Simulation summary

Ba2Mg2Bi2O (P63/mmc) was studied in TASK, where its conduction-band effective mass equals 0.31 m_e.

Ba2AlNbO6 (Fm-3m, #225) was studied in PBEsol (remark: doubtful), where its conduction-band effective mass equals 0.96 m_e.

SrAl2O4 (Fd-3m, #227) was studied in HSE06, where its conduction-band effective mass equals 0.35 m_e.

KLaS2 (P6_3/mmc, #194) was studied in PBEsol, where its conduction-band effective mass equals 0.72 m_e.

BeZnTe2 (I-42d, #122) was studied in WC, where its conduction-band effective mass equals 0.34 m_e.

Li2LaAlO4 (I-42m, #121) was studied in MN12-L, where its conduction-band effective mass equals 0.52 m_e.

Within r2SCAN, Ga2CO (P-4m2, #115) is found to have a conduction-band effective mass of 0.19 m_e.

Within rVV10, ordered LiAl0.5Ga0.5S1.5Se0.5 (P1, #1) is found to have a conduction-band effective mass of 0.34 m_e.

Hf3Si4C7 (R3m) was studied in HSE06, where its conduction-band effective mass equals 0.66 m_e.

Within PBEsol, K4InBr5 (I4/m, #87) is found to have a conduction-band effective mass of 0.49 m_e.

Within r2SCAN+D3(BJ)+SOC, ZrIrP (F-43m, #216) is found to have a conduction-band effective mass of 0.20 m_e.

Within AM05, SrAgPO4 (I-4, #82) is found to have a conduction-band effective mass of 0.57 m_e.

Within PBEsol, RbBeAs (P-6m2, #187) is found to have a conduction-band effective mass of 0.24 m_e.

YScV2O8 (I-4m2, #119) was studied in LDA, where its conduction-band effective mass equals 1.04 m_e.

Within WC, Li2CuRh3S6 (R-3, #148) is found to have a conduction-band effective mass of 0.32 m_e.

ordered Mg0.5Hg0.5Te (P3m1, #156) was studied in HSE06, where its conduction-band effective mass equals 0.08 m_e.